Computed values

| compound | symmetry | functional | result |
|---|---|---|---|
| yttrium copper manganese telluride YCuMnTe3 | Cmcm | r²SCAN+rVV10 shifted to the HSE06 gap | refractive index at long wavelengths 3.16; electronic permittivity 9.99; refractive index at 589 nm 3.69; birefringence at long wavelengths 0.465; birefringence at 589 nm 0.808; onset of direct absorption at 1 per μm 0.84 eV |
| RbCrP2Se3S4 | C2 | r²SCAN+rVV10 shifted to the HSE06 gap | refractive index at long wavelengths 2.38; electronic permittivity 5.68; refractive index at 589 nm 2.57; birefringence at long wavelengths 0.226; birefringence at 589 nm 0.322; Abbe number 8.1 |
| magnesium zinc manganese oxide MgZnMn2O6 | R3 | r²SCAN+U shifted to the HSE06 gap | refractive index at long wavelengths 2.32; electronic permittivity 5.40; refractive index at 589 nm 2.44; birefringence at long wavelengths 0.095; birefringence at 589 nm 0.111; Abbe number 15 |
| zinc hexathiohypodiphosphate | P-1 | r²SCAN+rVV10 shifted to the HSE06 gap | refractive index at long wavelengths 2.40; electronic permittivity 5.78; refractive index at 589 nm 2.52; birefringence at long wavelengths 0.314; birefringence at 589 nm 0.356; Abbe number 17 |
| strontium indium selenide Sr2InSe4 | P-1 | r²SCAN+rVV10 shifted to the HSE06 gap | refractive index at long wavelengths 2.42; electronic permittivity 5.85; refractive index at 589 nm 2.60; birefringence at long wavelengths 0.094; birefringence at 589 nm 0.201; onset of direct absorption at 1 per μm 1.88 eV |
| silver cadmium aluminum sulfide AgCd2AlS4 | I-42m | r²SCAN shifted to the HSE06 gap | refractive index at long wavelengths 2.27; electronic permittivity 5.13; refractive index at 589 nm 2.39; birefringence at long wavelengths 0.027; birefringence at 589 nm 0.018; onset of direct absorption at 1 per μm 2.61 eV |
| Tl2HAsO4 | P1 | r²SCAN shifted to the HSE06 gap | refractive index at long wavelengths 1.97; electronic permittivity 3.86; refractive index at 589 nm 2.03; birefringence at long wavelengths 0.120; birefringence at 589 nm 0.139; Abbe number 20 |
| Sr2(HF2)(PF6)F2 | P-1 | r²SCAN shifted to the HSE06 gap | refractive index at long wavelengths 1.41; electronic permittivity 1.99; refractive index at 589 nm 1.42; birefringence at long wavelengths 0.032; birefringence at 589 nm 0.033; Abbe number 120 |
| Li2BiPaO6 | R-3 | r²SCAN shifted to the HSE06 gap | refractive index at long wavelengths 2.09; electronic permittivity 4.36; refractive index at 589 nm 2.16; birefringence at long wavelengths 0.049; birefringence at 589 nm 0.053; Abbe number 19 |
| barium tin sulfide Ba5SnS6 | C2/m | r²SCAN+rVV10 shifted to the HSE06 gap | refractive index at long wavelengths 2.30; electronic permittivity 5.31; refractive index at 589 nm 2.45; birefringence at long wavelengths 0.004; birefringence at 589 nm 0.007; Abbe number 11 |
| C5H10N2O6 | P21 | r²SCAN+rVV10 shifted to the HSE06 gap | refractive index at long wavelengths 1.58; electronic permittivity 2.48; refractive index at 589 nm 1.59; birefringence at long wavelengths 0.170; birefringence at 589 nm 0.178; Abbe number 60 |
| NbP4O12 | C2/c | r²SCAN shifted to the HSE06 gap | refractive index at long wavelengths 1.66; electronic permittivity 2.76; refractive index at 589 nm 1.69; birefringence at long wavelengths 0.070; birefringence at 589 nm 0.088; onset of direct absorption at 1 per μm 2.44 eV |
| C10H18Cl3EuN2O5 | P-1 | r²SCAN+rVV10 shifted to the HSE06 gap | refractive index at long wavelengths 1.71; electronic permittivity 2.92; refractive index at 589 nm 1.80; birefringence at long wavelengths 0.221; birefringence at 589 nm 0.205; onset of direct absorption at 1 per μm 2.06 eV |
| Cs3NdAs2O6 | P-3m1 | r²SCAN shifted to the HSE06 gap | refractive index at long wavelengths 1.83; electronic permittivity 3.35; refractive index at 589 nm 1.87; birefringence at long wavelengths 0.070; birefringence at 589 nm 0.077; Abbe number 29 |
| cesium potassium calcium antimonide CsKCa2Sb2 | P4mm | r²SCAN+rVV10 shifted to the HSE06 gap | refractive index at long wavelengths 2.44; electronic permittivity 5.96; refractive index at 589 nm 2.85; birefringence at long wavelengths 0.006; birefringence at 589 nm 0.024; onset of direct absorption at 1 per μm 2.43 eV |
| cesium sodium hafnium sulfide CsNaHfS3 | Cmcm | r²SCAN+rVV10 shifted to the HSE06 gap | refractive index at long wavelengths 2.11; electronic permittivity 4.44; refractive index at 589 nm 2.21; birefringence at long wavelengths 0.117; birefringence at 589 nm 0.165; Abbe number 13 |